CoAgPtNiAl4 in Pmm2, 2/2 superlattice by DFT-PBEsol -> mean distance from Ag to its 14 nearest neighbours 2.860 Å